Simulation summary

Crystal	Symmetry	Functional	Remark	Enthalpy of formation [eV/atom]
Al3BNP3	Cm	DFT-r2SCAN	-	-0.51
ZnAg2SiSe2S2	C2	DFT-PBEsol	-	-0.43
AgTbTe2	P-42_1m	DFT-PBEsol	-	-0.90
Al7As3Sb4	R3m	PET-MAD-S 1.6+D3(BJ) (machine-learned potential)	-	-0.35
AlFeO4	P2_1/c	DFT (LDA)	not the ground state; doubtful: it includes the strain energy of another functional's geometry	-2.22
PdK4P2S8	P-1	DFT-PBEsol	-	-0.88
ReBa2AgO6	Fm-3m	MACE-MPA-0+D3(BJ) (machine-learned potential)	-	-2.13
CdGeTeO6	P312	RPA@r²SCAN	-	-1.49
InPd2F8	C2/m	PET-MAD-S 1.6 (machine-learned potential)	-	-1.87
Au2Ni3Y	P6/mmm	DFT-PBEsol	-	-0.36
ZnYSr	P4/nmm	MACE-MPA-0 (machine-learned potential)	-	-0.13
ordered Ta0.5Nb0.5CoSi0.25Ge0.75	I-42m	DFT-HSE06	-	-0.46
MgCa2SbAs	Cmc2_1	DFT-r2SCAN	-	-1.15
Hf3ZrN3	R3m	DFT-r2SCAN	-	-1.65
Ga3NiHf2	R-3m	DFT-PBEsol	-	-0.53
ordered In0.5Ga0.5S0.5Se0.5	P6_3mc	r²SCAN+D3(BJ)	-	-0.68